DFT results

α-quartz SiO2, Cd atom occupying a Si lattice site (Cd_Si), spin magnetic moments of 4 and 3 μB in charge states +2 and +1, respectively, metastable in charge state +1
functional: HSE06
remark: the same atoms are lower as another defect; the spin is unsure; from an extrapolated curve; such values missed their lab check
relaxation energy (charge +2, from the geometry of charge +1): 1.07 eV
Huang Rhys factor (charge +2, from the geometry of charge +1): 37

gaseous Rh(C2H4)(CO), name: carbonyl(ethylene)rhodium
functional: binary-encounter-Bethe (BEB) theory on Hartree-Fock orbitals with an ωB97M-V threshold
remark: not checked against measurements; Hartree-Fock's electronic state may differ from DFT's
peak total electron-impact ionization cross section: 13.5 Å²
electron energy at the peak of the ionization cross section: 80 eV

beta-Si3N4 (space group P6_3/m, no. 176), native Si interstitial (Si_i), total spin moment of 0 μB in the +2 charge state and 1 μB in the +1 charge state
functional: DD-r²SCAN
transition level above valence band (+2/+1): 2.70 eV
transition level below conduction band (+2/+1): 4.25 eV

Si0.5Ge0.5(100)-(2×1), with one H on each dimer atom, PH3 adsorbed, 1.22 nm² cell
functional: transition-state theory on r²SCAN+rVV10
remark: not checked against measurements; one random arrangement of the alloy
log10 of the rate constant of molecular desorption in s⁻¹ (150 °C): 12.8